First-principles data

tetragonal HfRhPtIn (I-4m2) / GGA-PBEsol / volume 17 Å³ per atom
monoclinic SrAl2TiO6 (C2/c), (001) facet, 8.3 Å thick film / HSE06 / electron affinity χ 2.8 eV
HfZrMo, (100) film, about 8 Å thick, with Ti for the outermost Zr / HSE06 / electron work function 3.3 eV
monoclinic InAlTe2S (Cm) / MACE-MPA-0+D3(BJ) (machine-learned potential) / formation energy from the elements -0.5 eV atom⁻¹
BaSrRu2Te2O12 (C2) / HSE06 / largest on-site spin moment 1.323 μ_B / ΔE_mix vs. P312 SrRuTeO6 and P312 BaRuTeO6 6.669 meV atom⁻¹
MgAl2B6, (10-10)-oriented film, approximately 14 Å in thickness, {11-20}-oriented in the parent hexagonal frame, tin in place of the outermost aluminum / GGA-PBEsol / avg. NN distance r_NN 1.940 Å / distance between the outermost atomic planes 13.28 Å / minimum distance d_min from a substitution site to any atom in the rest of the slab 2.510 Å
orthorhombic KH2N (P21212), (100) facet, 9.2 Å thick film / GGA-PBEsol / γ_surf 0.2 J m⁻²
tetragonal HfAgGe2 (P4/nmm), (101) facet, 3.6 Å thick film / v2-sregTM / near-Fermi-level density of states (DOS, window half-width ≈ 0.2 eV) 0.683 states/eV per atom